Simulation summary

tetragonal GaCd2CuTe4 (space group I-4) / HSE12s / elastic-constant Debye temperature TD 195.7 K
tetragonal Nb2ZrN3 (space group P4/nmm) / mBEEF / average volume per atom 11.1 Å3/atom